Relaxed structures from a DFT study of the reaction O-H* + Zn(acac)2 → O-Zn(acac)* + Hacac (first ligand exchange) on hydroxylated wurtzite ZnO(0001), with 5.6 bridging OH per nm²

They can include metastable forms and reference structures, such as a clean host or a free molecule. Learned potentials proposed many of the starting structures, and made any amorphous part.

A slab (C5H18O56Zn49), relaxed in r2SCAN+rVV10 with the first 54 atoms held:
128
Lattice="11.174 0 0 -5.587 9.677 0 0 0 30" pbc="T T F"
H 0.863 1.576 6
H 6.45 1.576 6
H 0.863 4.802 6
H 6.45 4.802 6
H 0.863 8.027 6
H 6.45 8.027 6
O 0.86 1.577 6.964
O 6.447 1.577 6.964
O 3.672 3.197 6.997
O 9.259 3.197 6.997
O 0.86 4.803 6.964
O 6.447 4.803 6.964
O -1.915 6.423 6.997
O 3.672 6.423 6.997
O 0.86 8.028 6.964
O 6.447 8.029 6.964
O -1.915 9.648 6.997
O 3.672 9.648 6.997
Zn 4.475 1.585 7.592
Zn 10.062 1.585 7.592
Zn 1.898 3.19 7.626
Zn 7.486 3.19 7.626
Zn -1.112 4.81 7.592
Zn 4.475 4.81 7.592
Zn -3.688 6.416 7.626
Zn 1.898 6.416 7.626
Zn -1.112 8.036 7.592
Zn 4.475 8.036 7.592
Zn -3.688 9.642 7.626
Zn 1.898 9.642 7.626
O 4.606 1.587 9.586
O 10.193 1.587 9.586
O 1.752 3.179 9.559
O 7.339 3.179 9.559
O -0.981 4.812 9.586
O 4.606 4.812 9.586
O 1.752 6.405 9.559
O 7.339 6.405 9.559
O -0.981 8.038 9.586
O 4.606 8.038 9.586
O -3.836 9.63 9.559
O 1.752 9.63 9.559
Zn 3.638 3.2 10.166
Zn 9.225 3.2 10.166
Zn -1.949 6.425 10.166
Zn 3.638 6.425 10.166
Zn -1.949 9.651 10.166
Zn 3.638 9.651 10.166
Zn 0.864 1.565 10.272
Zn 6.451 1.565 10.272
Zn 0.864 4.791 10.272
Zn 6.451 4.79 10.272
Zn 0.864 8.016 10.272
Zn 6.451 8.016 10.272
O 3.582 3.177 12.133
O 9.179 3.221 12.142
O -2.021 6.413 12.114
O 3.579 6.42 12.14
O -1.977 9.628 12.122
O 3.622 9.671 12.125
O 0.902 1.555 12.233
O 6.471 1.598 12.221
O 6.441 4.761 12.219
O 0.903 8.037 12.235
O 6.456 8.036 12.213
O 0.874 4.794 12.251
Zn 4.563 1.566 12.702
Zn 10.161 1.615 12.694
Zn -1.044 4.835 12.74
Zn 4.539 4.796 12.701
Zn -1.027 8.008 12.68
Zn 4.554 8.038 12.696
Zn 7.397 0.002 12.894
Zn 1.784 3.171 12.943
Zn 7.326 6.395 12.88
Zn -3.772 9.611 12.946
Zn 7.378 3.187 12.989
Zn 1.774 6.411 12.957
O 4.538 1.523 14.626
O 10.185 1.686 14.629
O 4.454 4.785 14.635
O -1.007 7.915 14.597
O 4.514 8.062 14.627
O -1.069 4.935 14.682
O 7.218 6.361 14.833
O 7.475 0.069 14.883
O -3.712 9.56 14.936
O 1.789 3.138 14.972
O 7.404 3.192 14.989
O 1.752 6.427 14.999
Zn 9.368 0.05 15.299
Zn 3.714 3.127 15.324
Zn 3.706 6.441 15.32
Zn -2.077 6.465 15.32
Zn -1.855 3.269 15.38
Zn 0.789 8.168 15.377
Zn -1.789 9.546 15.388
Zn 0.773 1.484 15.486
Zn 0.705 4.764 15.517
Zn 6.222 4.762 15.541
Zn 6.257 1.531 15.63
Zn 6.282 7.996 15.571
O 10.948 0.04 16.665
O 5.278 3.123 16.702
O 5.267 6.426 16.715
O -0.203 9.439 16.681
O -0.357 3.449 16.782
O -2.278 7.204 17.174
H 10.843 0.162 17.613
H 5.157 3.052 17.653
H -0.588 3.79 17.651
H 3.026 5.291 17.659
O 0.607 6.431 17.72
H 5.13 6.488 17.664
H -2.819 6.693 17.782
Zn -0.664 8.059 17.869
H 1.776 4.085 17.956
C 2.302 4.936 18.402
C 1.312 6.03 18.701
H 2.845 4.602 19.285
O -0.515 8.14 19.805
C 1.225 6.516 20.015
C 0.337 7.495 20.491
H 1.888 6.07 20.743
C 0.358 7.837 21.956
H 0.576 8.901 22.068
H -0.637 7.672 22.374
H 1.088 7.256 22.516

A slab (C5H18O56Zn49), relaxed in r2SCAN+rVV10 with the first 54 atoms held:
128
Lattice="11.174 0 0 -5.587 9.677 0 0 0 30" pbc="T T F"
H 0.863 1.576 6
H 6.45 1.576 6
H 0.863 4.802 6
H 6.45 4.802 6
H 0.863 8.027 6
H 6.45 8.027 6
O 0.86 1.577 6.964
O 6.447 1.577 6.964
O 3.672 3.197 6.997
O 9.259 3.197 6.997
O 0.86 4.803 6.964
O 6.447 4.803 6.964
O -1.915 6.423 6.997
O 3.672 6.423 6.997
O 0.86 8.028 6.964
O 6.447 8.029 6.964
O -1.915 9.648 6.997
O 3.672 9.648 6.997
Zn 4.475 1.585 7.592
Zn 10.062 1.585 7.592
Zn 1.898 3.19 7.626
Zn 7.486 3.19 7.626
Zn -1.112 4.81 7.592
Zn 4.475 4.81 7.592
Zn -3.688 6.416 7.626
Zn 1.898 6.416 7.626
Zn -1.112 8.036 7.592
Zn 4.475 8.036 7.592
Zn -3.688 9.642 7.626
Zn 1.898 9.642 7.626
O 4.606 1.587 9.586
O 10.193 1.587 9.586
O 1.752 3.179 9.559
O 7.339 3.179 9.559
O -0.981 4.812 9.586
O 4.606 4.812 9.586
O 1.752 6.405 9.559
O 7.339 6.405 9.559
O -0.981 8.038 9.586
O 4.606 8.038 9.586
O -3.836 9.63 9.559
O 1.752 9.63 9.559
Zn 3.638 3.2 10.166
Zn 9.225 3.2 10.166
Zn -1.949 6.425 10.166
Zn 3.638 6.425 10.166
Zn -1.949 9.651 10.166
Zn 3.638 9.651 10.166
Zn 0.864 1.565 10.272
Zn 6.451 1.565 10.272
Zn 0.864 4.791 10.272
Zn 6.451 4.79 10.272
Zn 0.864 8.016 10.272
Zn 6.451 8.016 10.272
O 3.582 3.176 12.134
O 9.18 3.221 12.142
O -2.021 6.412 12.114
O 3.579 6.42 12.14
O -1.978 9.627 12.122
O 3.621 9.671 12.125
O 0.903 1.555 12.233
O 6.471 1.598 12.221
O 6.44 4.762 12.219
O 0.903 8.037 12.235
O 6.456 8.037 12.213
O 0.874 4.794 12.251
Zn 4.562 1.565 12.702
Zn 10.162 1.615 12.693
Zn -1.043 4.834 12.741
Zn 4.539 4.796 12.701
Zn -1.028 8.008 12.679
Zn 4.554 8.038 12.696
Zn 7.396 0.002 12.892
Zn 1.784 3.171 12.945
Zn 7.326 6.396 12.88
Zn -3.772 9.612 12.949
Zn 7.378 3.188 12.986
Zn 1.774 6.41 12.956
O 4.538 1.519 14.627
O 10.185 1.684 14.628
O 4.455 4.783 14.635
O -1.008 7.913 14.596
O 4.513 8.062 14.627
O -1.068 4.933 14.683
O 7.219 6.363 14.833
O 7.474 0.071 14.882
O -3.712 9.561 14.939
O 1.79 3.14 14.975
O 7.403 3.194 14.987
O 1.753 6.428 14.998
Zn 9.367 0.05 15.299
Zn 3.715 3.124 15.324
Zn 3.705 6.441 15.318
Zn -2.076 6.462 15.32
Zn -1.856 3.266 15.377
Zn 0.789 8.168 15.373
Zn -1.788 9.543 15.392
Zn 0.771 1.486 15.489
Zn 0.705 4.765 15.523
Zn 6.222 4.764 15.541
Zn 6.26 1.534 15.624
Zn 6.281 7.997 15.571
O 10.945 0.04 16.666
O 5.279 3.119 16.701
O 5.266 6.425 16.714
O -0.202 9.428 16.684
O -0.359 3.438 16.781
O -2.269 7.186 17.18
H 10.839 0.16 17.614
H 3.027 5.243 17.621
H 5.158 3.04 17.651
H -0.59 3.777 17.651
O 0.612 6.396 17.709
H 5.128 6.488 17.663
H -2.801 6.667 17.788
H 1.774 4.048 17.949
Zn -0.65 8.038 17.865
C 2.312 4.9 18.378
C 1.334 6.004 18.682
H 2.866 4.572 19.256
O -0.472 8.123 19.798
C 1.274 6.507 19.991
C 0.395 7.489 20.474
H 1.953 6.069 20.709
C 0.445 7.846 21.935
H 0.629 8.917 22.032
H -0.533 7.651 22.381
H 1.207 7.293 22.48
